transition-state theory on ωB97M-V//r²SCAN+rVV10 predicts that the reaction [C5H15N2Si]* + Ru(tmm)(CO)3 → [C5H15N2Si]Ru(tmm)(CO)2* + CO (Ru(tmm)(CO)3 = tricarbonyl(trimethylenemethane)ruthenium) at a full inhibitor layer of tris(dimethylamino)(methyl)silane (bound by SiMe(NMe2)3 + H* → SiC5H15N2* + C2H7N; 1.4 per nm²), less one molecule per cell, on amorphous SiO2 surface bearing 4.1 OH groups per nm² (in-plane cell area 1.45 nm², pressure of the gas 10 Pa) (remark: not checked against measurements; an unconfirmed saddle; one patch of a glass that a learned potential made; the slab has a lower form; with estimated vibrations) has a log10 k_fwd (k_fwd in s⁻¹, adsorbed reactant) at 250 °C of -11.5.
r²SCAN+rVV10 gives polar orthorhombic (Pca21) Hf0.5Zr0.5O2 with Y on 6.25% of the cation sites and compensating vacancies on 1.56% of the O sites ((001) film at +3% biaxial strain, one quasi-random Hf15Zr15Y2O63 cell, uniform polarization reversal with oxygen crossing the cation planes, through Pbcm) (remark: this method missed its lab check; real films switch at far lower fields) an intrinsic coercive field from the maximum slope of the switching path, forward of 16.3 MV/cm and an ideal coercive field from the steepest point of the switching energy profile, backward of 15.2 MV/cm.
DFT (r2SCAN) predicts that an O atom (bonded to 2 In and 1 Zn at 1.94 to 2.10 Å) (the higher in coupling of 2 such) in melt-quenched amorphous InGaZnO4 (quench rate 3 K/ps) (defect-free quenched configuration #3) (remark: such values missed their lab check; a learned potential made the glass) has a ¹⁷O quadrupolar coupling constant C_Q of 5.79 MHz and a quadrupolar asymmetry of 0.47.
optB88-vdW//rev-vdW-DF2 predicts that the reaction H2O* + O* → 2 OH* on Sc/Si-terminated ScSi(010) (axes c < a < b) (remark: the same calculation in rev-vdW-DF2 missed its lab check; the program warned about an electronic state; a lower minimum lies just before the saddle; the top lies below the separated reactants or products) has an activation barrier from reactants adsorbed at infinite separation of -0.24 eV.
transition-state theory on HSE06-D3(BJ)//r²SCAN+rVV10 with a ωB97M-V cluster correction predicts that the etch step (*Ge)2(*GeCl)GeCl + H2O(g) + H2O(g) → (*Ge)2(*GeCl)Ge(OH) + HCl(g) + H2O(g) (H2O replacing Cl, with a second H2O as the proton's relay) on (2×1)-reconstructed Ge(100) surface with each dimer atom capped by a single Cl (A_cell = 1.28 nm²) (remark: r2SCAN+rVV10 missed its lab check on barriers; a higher saddle may lie on the way; a lower path may exist; the products lie above the transition state; the saddle may be that of another motion) has a log10 k (k in s⁻¹, reaction from the adsorbed state, 25 °C) of -5.1, a log10 k (k in s⁻¹, reaction from the adsorbed state, 250 °C) of 1.9 and a log10 k (k in s⁻¹, reaction from the adsorbed state, 600 °C) of 5.5.
rev-vdW-DF2 gives Ta grown pseudomorphically on Al(111) (remark: the same calculation in r2SCAN+rVV10 missed its lab check on wetting) a film growth energy per atom for ML 1 with unstrained bulk metal as the reference (negative sign = wetting) of 0.82 eV, a layer 2 addition energy per atom, relative to the equilibrium bulk metal of -0.02 eV, a layer 3 addition energy per atom, relative to the equilibrium bulk metal of 0.16 eV, a Δγ = (EML/sub − E_sub − N E_bulk)/A of 1.87 J m⁻², an average energy per atom to desorb the whole first monolayer as free atoms of 7.43 eV and an overlayer-to-subsurface energy difference per atom, E_sub − E_surf, for the first ML capped by one substrate layer of -0.98 eV.
DFT (r2SCAN) gives the complex formed by interstitial O and H at an interstitial site (O_i–H_i) in ordered Hf0.5Zr0.5O2 (space group Pc) (polar orthorhombic phase, Hf and Zr in alternate (001) planes, charge -3, C1 symmetry, local vibrational mode: the highest of 4) a harmonic wavenumber of 1645 cm-1, a harmonic mode frequency ω (96-site supercell, Brillouin zone sampled at one point) of 1667 cm-1 and a harmonic vibrational frequency of the deuterated defect (H → D) of 1176 cm-1.
RPBE//rev-vdW-DF2 gives the reaction Ru(chd)(CO)3(g) → Ru(s) + C6H6(g) + 3 CO(g) + H2(g) (chd: 1,3-cyclohexadiene) (remark: this method missed its lab check, putting depositions too far uphill) an electronic energy of reaction of 2.16 eV, a reaction free energy ΔG(T = 200 °C, pi = 1 bar for each gas) of -0.88 eV, a reaction free energy ΔG(T = 300 °C, pi = 1 bar for each gas) of -1.43 eV and a reaction free energy ΔG(T = 400 °C, pi = 1 bar for each gas) of -1.98 eV.
HSE06 ΔSCF on r²SCAN geometries gives an O atom (of a hydroxyl; neighbours Ga at 1.94 Å (which has 4 O), Zn at 2.06 Å (4 O), In at 2.57 Å (6 O); H at 0.970 Å; 0.97 Å from the defect) at interstitial H (charge -1; as a hydroxyl; nearest metals Ga at 2.5 Å, Zn at 2.7 Å, In at 2.8 Å, Ga at 3.4 Å and Zn at 3.6 Å) in amorphous oxide with a metal composition of In:Ga:Zn = 1:1:4 (remark: a learned potential made the glass; metals trap two of the electrons, and in HSE06 such forms are almost never as stable as charge +1; includes a lasting rearrangement of the glass; without the cell's charged background, about 0.2 eV higher per unit of positive charge) an O 1s BE shift vs. mean O BE of the defect-free film of 2.37 eV.
HSE06 on r²SCAN geometries predicts that an In atom (bonded to 6 O; 2.73 Å from the defect) at interstitial H (charge +1; as a hydroxyl; nearest metals In at 2.6 Å, In at 2.7 Å, Zn at 2.9 Å, In at 2.9 Å and In at 3.1 Å) in amorphous oxide with a metal composition of In:Ga:Zn = 3:1:1 (remark: such values missed their lab check, which had only other elements; a learned potential made the glass) has a QCC C_Q for In-115 of -251 MHz.
harmonic transition-state theory on optB88-vdW//rev-vdW-DF2 predicts that the elementary step CH3CH(CH3)CH3* → CH3C(CH3)CH3* + H* at the N/Ti-terminated (100) surface of TiN (remark: the same calculation in rev-vdW-DF2 missed its lab check on barriers) has a log10(kf/s⁻¹) at 200 °C of -4.6, a log10(kf/s⁻¹) at 300 °C of -1.8, a log10(kf/s⁻¹) at 400 °C of 0.1, a log₁₀(k_−1/s⁻¹), reverse step, per site with θ = 1 for each reacting adsorbate, T = 300 °C of 6.6 and a common logarithm of the reaction probability per molecule striking the surface from the gas at 300 °C of -12.7.
harmonic transition-state theory on optB88-vdW//rev-vdW-DF2 predicts that the reaction I2* → 2 I* on Si-terminated TaSi2(10-12) (remark: the same calculation in rev-vdW-DF2 missed its lab check on barriers; the saddle is mainly another motion than the bond's breaking) has a log10(kf/s⁻¹) at 200 °C of 11.8, a log10(kf/s⁻¹) at 300 °C of 11.8, a log10(kf/s⁻¹) at 400 °C of 11.9 and a common logarithm of the reaction probability per molecule striking the surface from the gas at 300 °C of 0.0.
r²SCAN ΔSCF on HSE06 geometries gives an O atom (bonded to 1 Al at 1.81 Å and 3 Zn at 2.01 to 2.11 Å; 0.5 Å into the ZnO from the interface) in a stack of amorphous Al2O3 on the (11-20) surface of ZnO (remark: atoms' shifts narrowly missed their lab check; one small model of the interface) an O 1s CLS vs. mean BE inside ZnO of 0.60 eV.
DFT-PBEsol predicts that CaRh2P2 (space group I4/mmm) (r2SCAN structure) has a Sharvin conductance per unit area through the (001) plane of 0.505 ×10¹⁵ S/m², a Sharvin conductance per unit area through the (100) plane of 0.304 ×10¹⁵ S/m², a Sharvin conductance per unit area through the (110) plane of 0.303 ×10¹⁵ S/m², a Sharvin conductance per unit area through the (101) plane of 0.333 ×10¹⁵ S/m² and a Sharvin conductance per unit area through the (111) plane of 0.321 ×10¹⁵ S/m².
HSE06 on r²SCAN geometries gives an H atom (of a hydroxyl; nearest O at 0.969 and 2.33 Å; its O has Ga at 1.85 Å (which has 4 O), In at 2.22 Å (6 O)) at interstitial H (charge +1; as a hydroxyl; nearest metals Ga at 2.5 Å, In at 2.7 Å, Ga at 2.8 Å, In at 3.1 Å and Ga at 3.2 Å) in amorphous oxide with a metal composition of In:Ga:Zn = 1:4:1 (remark: such values missed their lab check, which had only other elements; a learned potential made the glass) a quadrupolar coupling C_Q(²H) of 0.288 MHz and a quadrupolar asymmetry of 0.08.
rev-vdW-DF2 predicts that Ru(dmbd)(CO)3 adsorbed on Ru/Si-terminated CsCl-type RuSi(110) precovered with 1.2 dmbd per nm² (1.7 nm² cell, dmbd: 2,3-dimethylbutadiene) has an adsorbate net charge from Bader charge analysis of -0.08 e, an adsorbate-induced work function change of 0.54 eV and a wavenumber of the stiffest harmonic adsorbate mode of 3098 cm-1.
TASK predicts that V_O near the interface of m-HfO2 (001) over amorphous SiO2 (d = 6.2 Å from interface 2 into a-SiO2, local coordination 2 × Si) (remark: one site in one model; a metastable level in HSE06; includes a wider rearrangement of the stack; the same calculation in HSE06 missed its lab check) has a height of the +1/0 charge-state transition level above the valence band maximum of monoclinic HfO2 of 2.09 eV.
LAK gives interstitial H in a stack of monoclinic HfO2(001) between Ti3AlC(001) electrodes (1.8 Å from the electrode's outer plane at interface 1, 7.5×10¹³ per cm²) (remark: one site in one model; only its sign was checked against measurements) an electron barrier shift (positive for an increase in effective work function) of 0.03 eV.
optB86b-vdW gives a bilayer of α-In2Se3 (fourfold side down) on α-In2Se3 (fourfold side up) in AcBbA BcCaB stacking (at -1% biaxial strain, sites lettered from the bottom, anions in capitals) (remark: not checked against measurements; a layer's own planes slip at some shifts, so it may keep its form only by symmetry) an electrostatic potential jump from the vacuum below to the vacuum above of -13.8 mV, an interlayer C-mode frequency (rigid-layer approximation) of 11.8 cm-1, a layer-breathing phonon frequency with the layers treated as rigid of 21.1 cm-1 and an electrostatic potential offset Δφ of the upper layer relative to the lower (averaged over atomic positions) of -14.1 mV.
r²SCAN+rVV10 gives a free-standing (011) film of 8 cation layers cut from polar orthorhombic (Pca21) ZrO2 (polar axis c, with 3 H2O taken up on each face and 1 × (H⁺ taken off on the positive face and H⁺ added on the negative face) per 38 Å² cell) (remark: not checked against measurements) a separation of cation layers 7 and 8 (layer 1 at the face with positive polarization charge) of 1.716 Å.
harmonic transition-state theory on optB88-vdW//rev-vdW-DF2 predicts that decomposition of adsorbed Al(CH2CHCH2)I to adsorbed AlI and adsorbed CH2CHCH2 on Al/Rh-terminated RhAl(110) (remark: the same calculation in rev-vdW-DF2 missed its lab check on barriers) has a log10(kf/s⁻¹) at 200 °C of 9.3, a log10(kf/s⁻¹) at 300 °C of 9.9, a log10(kf/s⁻¹) at 400 °C of 10.3 and a log₁₀(k_−1/s⁻¹), reverse step, per site with θ = 1 for each reacting adsorbate, T = 300 °C of 7.6.
DFT (r2SCAN) predicts that an O atom (bonded to 3 Ga; 3.70 Å from the defect) at an O vacancy holding one H (charge -1; as H on metal; the missing O was bonded to 4 Ga; nearest metals Ga at 1.2 Å, Ga at 1.5 Å, Ga at 3.2 Å, Ga at 3.4 Å and Ga at 3.4 Å) in a-Ga2O3 (remark: not checked against measurements; a learned potential made the glass; metals trap two of the electrons, and in HSE06 such forms are almost never as stable as charge +1; without the cell's charged background, about 0.2 eV higher per unit of positive charge; with the core hole its sign may differ) has an O 1s binding energy shift without final-state effects, relative to the O average in the defect-free film of -0.42 eV and a defect-induced initial-state shift in the O 1s binding energy of the same atom of 0.04 eV.
DFT-PBEsol predicts that the band of the antisymmetric deformation of SiH3 bonded to O (2 modes per cell) at the reacting site after the step O-H* + SiH3(NSi2H6) → O-SiH3* + disilazane on hydroxylated α-Al2O3(0001) with a bridging OH density of 15.3 nm⁻² (1.4 nm² per periodic cell) (remark: not checked against measurements; the product may have lower forms) has an infrared intensity per cell for polarization perpendicular to the surface of 1.4 km/mol.
hybrid DFT (HSE06) predicts that an adatom of Cl on free-standing monolayer 2H-MoTe2 (remark: such values missed their lab check) has a charge-state transition level (1+/0) referenced to the VBM of 0.38 eV, a donor ionization energy (1+/0) of 1.19 eV, a position of the +1/0 defect transition level relative to E_vac of -4.83 eV, an acceptor ionization energy (0/1-) of 0.60 eV, a charge-state transition level (0/1-) under the CBM of 0.97 eV and a position of the 0/-1 defect transition level relative to E_vac of -4.62 eV.
PBE0-D3(BJ)//ωB97X-D3(BJ) gives gaseous C2HF (name: fluoroacetylene) (remark: this method's mean absolute error is over its lab check's limit; the ion is at best metastable) an AEA of -0.17 eV.
r²SCAN-D4/SMD//B3LYP-D4 gives the aqueous-phase scission of the Si-O linkage by HF in the Si(CH3)(OH)2-OH cluster representing a low-κ SiCOH dielectric (3 additional explicit water molecules, 1 M etchant, associative mechanism) (remark: this method missed its lab check) a Gibbs free energy barrier at 25 °C (largest rise from the reactants or any preceding minimum) of 66.8 kJ/mol and a per-bond log10 TST rate (rate in s⁻¹) for 1 M etchant at T = 25 °C of 1.1.
LAK on r²SCAN geometries gives a Zn atom (bonded to 4 O; 3.30 Å from the defect) at an O vacancy (charge 0; the missing O was bonded to 1 Ga and 3 Zn; nearest metals Zn at 1.4 Å, Zn at 1.6 Å, Zn at 2.0 Å, Ga at 2.5 Å and Zn at 2.9 Å) in amorphous In-Ga-Zn oxide (In:Ga:Zn = 1:3:6) (remark: such values missed their lab check; a learned potential made the glass) a ⁶⁷Zn quadrupolar coupling constant C_Q of 18.6 MHz.
ωB97M-V//ωB97X-D3(BJ) predicts that gaseous Te(OMe)⁺ (cation of: methoxotellurium) has a lowest-energy spin multiplicity of 3.
PBE0-D3(BJ)//ωB97X-D3(BJ) gives the vapor-phase elimination of atomic I from AlHI to give AlH (remark: not checked against measurements) a BDE(0 K) of 2.39 eV.
r²SCAN+rVV10//rev-vdW-DF2 predicts that the β-Mo2N(001) surface reaction MoNCl4(ad) + H(ad) → MoNCl3(ad) + HCl(ad) (Mo/N termination) (remark: the same calculation in rev-vdW-DF2 missed its lab check; the saddle is only one stage's, and another may be higher; DFT didn't follow the whole path; the saddle is mainly another motion than the bond's breaking) has an activation barrier from reactants adsorbed at infinite separation of 2.67 eV.
r²SCAN+rVV10 gives a free-standing (101) film of 4 cation layers cut from polar orthorhombic (Pca21) HfO2 (polar axis c, with 3 H2O taken up on each face and 1 × (H⁺ taken off on the positive face and H⁺ added on the negative face) per 36 Å² cell) (remark: not checked against measurements; sensitive to the arrangement of H) an E_vac(P+ face) − E_vac(P− face) of 1.15 eV and a change in ionization potential relative to the bare film (from the bulk VBM, averaged over both surfaces) of -0.27 eV.
detailed balance with unit sticking on optB88-vdW//rev-vdW-DF2 gives CH3CHCH2 adsorbed on Si-terminated MnP-type RhSi(011) (axes b < a < c) (remark: the same calculation in rev-vdW-DF2 missed its lab check on binding energies) a lg(k_des/s⁻¹) at T = 200 °C of 7.6, a lg(k_des/s⁻¹) at T = 300 °C of 9.4 and a lg(k_des/s⁻¹) at T = 400 °C of 10.6.